Calculated properties

| Compound | Symmetry | Case | Functional | Remark | Result |
|---|---|---|---|---|---|
| LiPtGa2 intermetallic | Fm-3m | r²SCAN geometry | r2SCAN + SOC + Boltzmann transport with a constant relaxation time | the same calculation in r2SCAN missed its lab check on Hall coefficients for a constant mean free path | normal Hall coefficient at 295 K (low field, negative for n-type conduction) 1.81 ×10⁻¹⁰ m³/C |
| La3Cu4P4O2 | I4/mmm | r2SCAN structure | HSE06 + Boltzmann transport with a constant mean free path | the same calculation in r2SCAN missed its lab check; a component's sign depends on the scattering that is assumed; may not be converged; so anisotropic that a polycrystal's value can lie far from the mean | ordinary low-field Hall coefficient RH for B ∥ a at 295 K (negative for electrons) 15.8 ×10⁻¹⁰ m³/C; ordinary part of the weak-field Hall coefficient at 295 K for H//c (RH < 0 if electron-like) 2.59 ×10⁻¹⁰ m³/C; orientation-averaged normal Hall coefficient at 295 K (low field, negative for n-type conduction) 11.4 ×10⁻¹⁰ m³/C |
| δ-Ni5Ga3 | - | axis convention c < a < b | r2SCAN + Boltzmann transport with electron-phonon scattering | this method missed its lab check on Hall coefficients for a constant mean free path | ordinary low-field Hall coefficient RH for B ∥ a at 295 K (negative for electrons) -1.10 ×10⁻¹⁰ m³/C; ordinary RH at 295 K (H ∥ b, low-field limit, negative if electron-like) -2.61 ×10⁻¹⁰ m³/C; ordinary part of the weak-field Hall coefficient at 295 K for H//c (RH < 0 if electron-like) 0.367 ×10⁻¹⁰ m³/C; orientation-averaged normal Hall coefficient at 295 K (low field, negative for n-type conduction) -1.11 ×10⁻¹⁰ m³/C; Hall mobility μH limited by electron-phonon scattering (T = 295 K, from orientationally averaged quantities) 8.4 cm² V⁻¹ s⁻¹ |
| La2MgNi2 intermetallic | P4/mbm | r²SCAN geometry | r2SCAN + Boltzmann transport with a constant relaxation time | this method missed its lab check on Hall coefficients for a constant mean free path | ordinary low-field Hall coefficient RH for B ∥ a at 295 K (negative for electrons) -1.04 ×10⁻¹⁰ m³/C; ordinary part of the weak-field Hall coefficient at 295 K for H//c (RH < 0 if electron-like) -0.482 ×10⁻¹⁰ m³/C; orientation-averaged normal Hall coefficient at 295 K (low field, negative for n-type conduction) -0.852 ×10⁻¹⁰ m³/C |